Computed values

The (11-20) surface of Ti2Ru4PtAl3 [R3m] (6.4 Å film) was studied in r²SCAN, where its surface energy γ equals 2.55 J m-2. MgCoB(101) [P4/nmm, no. 129] (11.9 Å thick layer) was studied in HSE (remark: doubtful: it includes the strain energy of another functional's geometry), where its surface energy γ equals 2.11 J m-2. Within MACE-MPA-0 (machine-learned potential), potassium hydrosulfide(11-20) [R3m, no. 160] (7.4 Å thick layer) is found to have a surface energy γ of 0.24 J m-2. PtAgCu$_5$Al(11-20) [R3m, no. 160] (8.3 Å thick layer) was studied in HSE (remark: doubtful: it includes the strain energy of another functional's geometry), where its surface energy γ equals 1.29 J m-2. Within EAM (force field), the (0001) surface of Au [R-3m] (7.1 Å film) is found to have a surface energy γ of 0.79 J m-2. Measurements on Au (Fm-3m) find a mean surface energy of 1.41 J/m² (near melting point). The (100) surface of Ta4Rh5 [I4/mmm] (8.4 Å film) was studied in r²SCAN+SOC (remark: doubtful: it includes the strain energy of another functional's geometry), where its surface energy γ equals 2.78 J m-2. Within r²SCAN, the (11-20) surface of Y2PTe [P63/mmc] (6.1 Å film) is found to have a surface energy γ of 1.21 J m-2. CoPtCu$_2$(100) [I-4m2, no. 119] (3.7 Å thick layer) was studied in GGA-PBEsol, where its surface energy γ equals 2.03 J m-2. Within MACE-MPA-0 (machine-learned potential), calcium tungstate(100) [I4$_1$/amd, no. 141] (7.4 Å thick layer) is found to have a surface energy γ of 0.37 J m-2. Within GGA-PBEsol, Ba$_2$LaAu(110) [P4mm, no. 99] (11.1 Å thick layer) is found to have a surface energy γ of 0.49 J m-2. Within HSE, L12 MnPt$_3$(311) (7.0 Å thick layer) (remark: doubtful: it includes the strain energy of another functional's geometry) is found to have a surface energy γ of 2.11 J m-2. Within optB88-vdW, barium hexafluorosilicate(110) [Fm-3m, no. 225] (12.1 Å thick layer) is found to have a surface energy γ of 0.57 J m-2. Within SevenNet-0 (machine-learned potential), the (11-20) surface of Y2NO [R-3m] (10.2 Å film) is found to have a surface energy γ of 1.23 J m-2. Within MACE-MPA-0 (machine-learned potential), the (001) surface of Ca2ScO3 [Immm] (19.7 Å film) is found to have a surface energy γ of 0.53 J m-2. Cs$_2$PdS$_2$(010) [Immm, no. 71] (18.4 Å thick layer) was studied in optB86b-vdW (remark: doubtful: it includes the strain energy of another functional's geometry), where its surface energy γ equals 0.60 J m-2. The (11-20) surface of Au2AgCuIn [R3m] (7.4 Å film) was studied in HSE (remark: doubtful: it includes the strain energy of another functional's geometry), where its surface energy γ equals 0.65 J m-2. Within GGA-PBEsol, Cr$_2$RhN(11-20) [R3m, no. 160] (4.0 Å thick layer) is found to have a surface energy γ of 2.82 J m-2. HfZrTi$_2$As$_2$(100) [I4mm, no. 107] (5.6 Å thick layer) was studied in r²SCAN, where its surface energy γ equals 2.00 J m-2. RbNa$_2$Bi(110) [Fm-3m, no. 225] (14.1 Å thick layer) was studied in HSE, where its surface energy γ equals 0.31 J m-2. Within GGA-PBEsol, the (001) surface of NpSi [Cmcm] (6.8 Å film) is found to have a surface energy γ of 1.74 J m-2. Within MACE-MPA-0 (machine-learned potential), cadmium metastannate(001) [Pnma, no. 62] (11.0 Å thick layer) is found to have a surface energy γ of 1.08 J m-2. The (010) surface of V5Cu [Cmmm] (18.0 Å film) was studied in vdW-DF-cx, where its surface energy γ equals 3.42 J m-2. Sr$_2$ZnPBi(010) [P2$_1$/m, no. 11] (4.5 Å thick layer) was studied in GGA-PBEsol, where its surface energy γ equals 0.71 J m-2. MoRu$_2$Al(110) [P4/mmm, no. 123] (8.4 Å thick layer) was studied in vdW-DF3-opt1 (remark: doubtful: it includes the strain energy of another functional's geometry), where its surface energy γ equals 2.74 J m-2. Within DFT-LDA, Ba$_2$MgAl$_2$As$_4$(010) [C2/m, no. 12] (4.0 Å thick layer) (remark: doubtful: it includes the strain energy of another functional's geometry) is found to have a surface energy γ of 0.68 J m-2. Au$_9$Sn(010) [C2/m, no. 12] (8.3 Å thick layer) was studied in PET-OMat-S (machine-learned potential), where its surface energy γ equals 0.75 J m-2. Si$_4$C(11-20) [R-3m, no. 166] (5.2 Å thick layer) was studied in HSE (remark: doubtful: it includes the strain energy of another functional's geometry), where its surface energy γ equals 1.14 J m-2. Cd$_2$Zn$_3$Se$_5$(11-20) [R3m, no. 160] (6.1 Å thick layer) was studied in WC (remark: doubtful: it includes the strain energy of another functional's geometry), where its surface energy γ equals 0.43 J m-2. MoRu$_3$Al$_2$(110) [P4/mmm, no. 123] (8.4 Å thick layer) was studied in HISS (remark: doubtful: it includes the strain energy of another functional's geometry), where its surface energy γ equals 2.77 J m-2. Within MACE-MPA-0 (machine-learned potential), Hf$_4$ZrC$_5$(001) [I4/m, no. 87] (9.2 Å thick layer) is found to have a surface energy γ of 2.03 J m-2. Ga$_6$SbAs$_5$(10-10) [P31m, no. 157] (18.2 Å thick layer) was studied in GGA-PBEsol, where its surface energy γ equals 0.59 J m-2. Within r²SCAN, VTe$_4$(100) [P4/mcc, no. 124] (19.1 Å thick layer) (remark: doubtful: it includes the strain energy of another functional's geometry) is found to have a surface energy γ of 0.08 J m-2.